Simulation summary

When SiF3CH3* dissociation to CH3* + SiF3* on Si-terminated MoSi2(112) (tetragonal phase) is calculated with RPBE//rev-vdW-DF2 (remark: not checked against measurements), the ΔE_rxn (species adsorbed separately) is -0.79 eV.
We ran r2SCAN+rVV10//rev-vdW-DF2 on the reaction Co(CH3NC(CH2)NCH3)(Me-amd)* → Co(Me-amd)* + CH3NC(CH2)NCH3* on Si-terminated CoSi2(111) (Me-amd: N,N'-dimethylacetamidinate) (remark: this method puts whole depositions too far uphill) and found that its ΔE_rxn (species adsorbed separately) is -0.54 eV.
When *AlH(CH3)Cl → *AlH(CH3) + *Cl on the Al/Rh-terminated RhAl(110) facet is calculated with r2SCAN+rVV10//rev-vdW-DF2 (remark: this method puts whole depositions too far uphill; a bond is so stretched that an adsorbate may be little more than its pieces), the ΔE_rxn (species adsorbed separately) is -0.06 eV.
When the reaction MoO2Cl2 → MoOCl2* + O* at a full inhibitor layer of 3-hexyne (bound by hexyne → C6H9* + ½ H2; 3.3 per nm²) on pristine Mo(110) (1.54 nm² surface unit cell) is calculated with r2SCAN+rVV10 (remark: not checked against measurements; other bonds change too), the reaction energy from the separated reactants to the adsorbed products is -2.87 eV.
When the reaction Ru(tmm)(CO)3 → Ru(tmm)(CO)2* + CO (Ru(tmm)(CO)3 = tricarbonyl(trimethylenemethane)ruthenium) at a full inhibitor layer of butylphosphonic acid (bound by BuPO3H2 + OH* → PC4H10O3* + H2O; 1.4 per nm²), less one molecule per cell, on model native oxide of W: a-WO3, 4.1 OH nm⁻² (1.46 nm² surface unit cell) is calculated with optB88-vdW//r2SCAN+rVV10 (remark: not checked against measurements; one patch of a glass that a learned potential made), the reaction energy from the separated reactants to the adsorbed products is 0.35 eV and the ΔE, separated reactants → separated products is 0.69 eV.
We ran ωB97M-V//r2SCAN+rVV10 on the reaction Ru(PhEt)(Et-chd) → Ru(PhEt)* + Et-chd (Ru(PhEt)(Et-chd) = (1-ethyl-1,4-cyclohexadiene)(ethylbenzene)ruthenium) at a full inhibitor layer of (dimethylamino)trimethylsilane (bound by SiMe3(NMe2) + H* → SiC3H9* + C2H7N; 0.7 per nm²) on methylated a-SiO2 slab modeling SiOCH, bearing 2.8 Si-CH3 groups and 1.4 OH groups per nm² (1.45 nm² surface unit cell) (remark: not checked against measurements; one patch of a glass that a learned potential made; the slab may have a lower form) and found that its ΔE, separated reactants → separated products is 3.02 eV.
When the reaction Al(CH3)3Br* → Al(CH3)3* + Br* on Al/Sc-terminated Al3Sc(111) is calculated with rev-vdW-DF2 (remark: this method puts whole depositions too far uphill; an adsorbate has partly split), the ΔE_rxn (species adsorbed separately) is -0.41 eV.
When the reaction Ge-S + HF → Ge-F + H-S of one molecule with one Ge-S bond in amorphous GeS2 network (representative scissile bond of 2.23 Å, attacked Ge center 4-fold coordinated by S, departing S 2-fold by Ge with a bond angle of 109°) is calculated with r2SCAN+rVV10 (remark: this method missed its lab check on reaction energies; a learned potential made the glass), the ΔEr with respect to the isolated gas molecule and the empty glass host (exothermic if < 0) is 0.19 eV.
We ran optB88-vdW//rev-vdW-DF2 on the cleavage of adsorbed BH2OC(CF3)(CHC(CF3)(O)) into surface-bound hexafluoroacetylacetonate and BH2 on the (111) face of iridium (hfac: hexafluoroacetylacetonate) (remark: not checked against measurements; a bond is so stretched that an adsorbate may be little more than its pieces) and found that its ΔE_rxn (species adsorbed separately) is 0.18 eV.
We ran r2SCAN+rVV10//rev-vdW-DF2 on the dissociation of adsorbed CH2NH2 into adsorbed CH2NH and H on Ru(0001) (remark: not checked against measurements) and found that its ΔE_rxn (species adsorbed separately) is -0.23 eV.
We ran rev-vdW-DF2//r2SCAN+rVV10 on the reaction aniline → C6H6N* + H* (by C-H scission) on Co(0001), with a full layer of H in fcc hollows (0.84 nm² cell) (remark: not checked against measurements) and found that its reaction energy from the separated reactants to the adsorbed products is 1.61 eV.
When the surface reaction Mo(HF)(NH)(ads) → Mo(NH)(ads) + HF(ads) on Mo/N-terminated β-Mo2N(001) is calculated with RPBE//rev-vdW-DF2 (remark: this method puts whole depositions too far uphill; the program warned about an electronic state), the ΔE_rxn (species adsorbed separately) is 0.18 eV.
We ran RPBE//rev-vdW-DF2 on *Ta(CH3)Cl → *Ta(CH3) + *Cl on Al3Ta(110) (Al-terminated) (remark: this method puts whole depositions too far uphill) and found that its ΔE_rxn (species adsorbed separately) is 0.65 eV.
We ran PBE0-D3(BJ) on r2SCAN+rVV10 geometries on the reaction Ge-O + HF → Ge-F + H-O of one molecule with one Ge-O bond in amorphous GeO2 (at one 1.73 Å bond picked for a low transition state, with the attacked Ge bonded to 4 O, and the leaving O to 2 Ge at an angle of 130° to the bond) (remark: the same calculation in r2SCAN+rVV10 missed its lab check on reaction energies; a learned potential made the glass; other bonds change too; the attacked bond doesn't fully break) and found that its ΔEr with respect to the isolated gas molecule and the empty glass host (exothermic if < 0) is -0.07 eV.
We ran optB88-vdW//rev-vdW-DF2 on the reaction SiClCH3* → SiCH3* + Cl* on Ru/Si-terminated CsCl-type RuSi(110) (remark: not checked against measurements) and found that its ΔE_rxn (species adsorbed separately) is 0.55 eV.
When the reaction Al(CH3CH(CH2)CH3)* → Al* + CH3CH(CH2)CH3* on Al-terminated Al3Ti(110) is calculated with r2SCAN+rVV10//rev-vdW-DF2 (remark: this method puts whole depositions too far uphill), the ΔE_rxn (species adsorbed separately) is 0.63 eV.
We ran RPBE//rev-vdW-DF2 on N2* → 2 N* on F-precovered Rh(111) (11.9 F/nm²) (1.01 nm² surface supercell) (remark: not checked against measurements) and found that its ΔE_rxn (species adsorbed separately) is 1.59 eV.
We ran r2SCAN+rVV10 on the reaction SiMe2(C2H4CF3)(NMe2) → SiC6H13NF3* + CH3* (SiMe2(C2H4CF3)(NMe2) = (dimethylamino)dimethyl(3,3,3-trifluoropropyl)silane) on pristine W(110) (1.13 nm² surface unit cell) (remark: not checked against measurements) and found that its ΔE, separated reactants → adsorbed products, annealed surface is -3.19 eV.
We ran r2SCAN+rVV10//rev-vdW-DF2 on the reaction Ni(EtCp)* → Ni* + (EtCp)* on Ni/Si-terminated NiSi(111) (remark: this method puts whole depositions too far uphill) and found that its ΔE_rxn (species adsorbed separately) is -0.37 eV.
We ran optB88-vdW//rev-vdW-DF2 on Ta(CH3O)(NH)(ads) → Ta(CH3O)(ads) + NH(ads) on ε-TaN(10-11) (N termination) (remark: this method puts whole depositions too far uphill) and found that its ΔE_rxn (species adsorbed separately) is 0.23 eV.
We ran HSE06-D3(BJ)//r2SCAN+rVV10 on the etch step (*Si)SiCl3 → *SiCl + SiCl2(g) (SiCl2 leaving; once the site has reacted with 2 HCl) on Si(100)-(2×1) slab fully Cl-capped at the dimers, one Cl per dimer atom (surface unit cell of 1.18 nm²) (remark: r2SCAN+rVV10 missed its lab check on desorption; includes the strain of a crowded layer) and found that its reaction energy with the separated products as the final state is 1.51 eV and its desorption energy (E_des) of the gas-phase product is 0.54 eV.
We ran r2SCAN+rVV10//rev-vdW-DF2 on the dissociation of adsorbed RuO3(OH) into adsorbed RuO3 and OH on the Al-terminated RuAl(100) surface (remark: this method puts whole depositions too far uphill) and found that its ΔE_rxn (species adsorbed separately) is 0.33 eV.
We ran optB88-vdW//rev-vdW-DF2 on CH3NH_ads → CH2NH_ads + H_ads on silicon-terminated TiSi2(111) with the C54 structure (remark: not checked against measurements) and found that its ΔE_rxn (species adsorbed separately) is 0.33 eV.
When the reaction O-H* + HfCp2Cl2 → O-Hf(C5H5)Cl2* + CpH (HfCp2Cl2 = dichlorobis(cyclopentadienyl)hafnium) at a full inhibitor layer of (dimethylamino)trimethylsilane (bound by SiMe3(NMe2) + H* → SiC3H9* + C2H7N; 2.5 per nm²), less one molecule per cell, on a-HfO2 with an OH site density of 6.7 sites/nm² (1.19 nm² surface unit cell) is calculated with HSE06-D3(BJ)//r2SCAN+rVV10 (remark: not checked against measurements; one patch of a glass that a learned potential made; other bonds change too), the reaction energy from the separated reactants to the adsorbed products is -0.10 eV and the ΔE, separated reactants → separated products is -0.57 eV.
When the etch step *InF2 + HCl(g) → *InF2-Cl + H (on 1 O) (HCl splitting its H-Cl bond) on surface-fluorinated bixbyite-type In2O3(111) with 3.4 F atoms/nm² in bridging positions (1.78 nm² supercell) is calculated with rev-vdW-DF2//r2SCAN+rVV10 (remark: not checked against measurements), the reaction energy ΔEr (product relative to isolated reactants) is -1.14 eV.
We ran rev-vdW-DF2 on *SiBr2Cl → *SiBr2 + *Cl on NbSi2(10-12) (Si-terminated) (remark: not checked against measurements) and found that its ΔE_rxn (species adsorbed separately) is -0.32 eV.
When the reaction Si-CH3 + HBr → Si-Br + CH4 of one molecule with one Si-CH3 bond in organosilicate glass (SiCOH) with two methyl groups to three Si (modelled as Si27C18O45H54) (at one 1.84 Å bond picked as typical, with the attacked Si bonded to 3 O and 1 C, and the leaving C to 3 H and 1 Si at angles of 110°, 112° and 112° to the bond) is calculated with r2SCAN+rVV10 (remark: this method missed its lab check on reaction energies; the glass is a bond-switching model), the energy change on reaction (starting from the free gas and the empty glass, by-product lost to the gas phase, negative if energetically favoured) is -0.99 eV.
When the dissociation of adsorbed CH3NC(CH3)N into adsorbed CH3C(N)NCH2 and H on Cu(111) is calculated with RPBE//rev-vdW-DF2 (remark: not checked against measurements), the ΔE_rxn (species adsorbed separately) is 0.90 eV.
We ran optB88-vdW//rev-vdW-DF2 on the reaction C2H2* + O* → CHC* + OH* on the Ni(111) surface (remark: not checked against measurements) and found that its ΔE_rxn (species adsorbed separately) is 0.52 eV.
When the reaction SiMe2(NMe2)2 → C6H17N2Si* + H* (by C-H scission; SiMe2(NMe2)2 = bis(dimethylamino)dimethylsilane) on bare Pt(111) (1.07 nm² cell) is calculated with r2SCAN+rVV10 (remark: not checked against measurements; its electronic state is in doubt), the reaction energy from the separated reactants to the adsorbed products is -2.44 eV.
When the reaction Si-O + HF → Si-F + H-O of one molecule with one Si-O bond in a-SiO2 with OH:Si = 1:6 (Si36O75H6 cell) (representative scissile bond of 1.62 Å, attacked Si center 4-fold coordinated by O, departing O 2-fold by Si with a bond angle of 131°) is calculated with r2SCAN on r2SCAN+rVV10 geometries (remark: the same calculation in r2SCAN+rVV10 missed its lab check on reaction energies; the glass is a bond-switching model; the attacked bond doesn't fully break), the ΔEr with respect to the isolated gas molecule and the empty glass host (exothermic if < 0) is 0.30 eV.
We ran optB88-vdW//rev-vdW-DF2 on the reaction CNH* → NH* + C* on Si-terminated MnP-type RhSi(011) (axes b < a < c) (remark: not checked against measurements) and found that its ΔE_rxn (species adsorbed separately) is 1.32 eV.